Computed values

compound & case & theory & remark & core-level O 1s binding-energy shift (relative to its element's mean in the defect-free film) [eV] \\
\hline
a-InGaZnO$_4$ cooled at a rate of 270 × 10¹² K/s & O atom (neighbours Ga at 1.86 Å (which has 4 O), In at 2.08 Å (5 O), Zn at 2.24 Å (6 O), In at 2.30 Å (4 O); 3.53 Å from the defect) at an O vacancy holding one H (charge -1; as H on metal; the missing O was bonded to 2 In, 1 Ga and 1 Zn; nearest metals In at 1.9 Å, Ga at 1.9 Å, Zn at 2.0 Å, In at 2.7 Å and Ga at 3.6 Å) & r2SCAN ΔSCF & not checked against measurements; a learned potential made the glass; it may ionize in a larger cell; metals trap two of the electrons, and in HSE06 such forms are almost never as stable as charge +1; without the cell's charged background, about 0.2 eV higher per unit of positive charge & 0.04 \\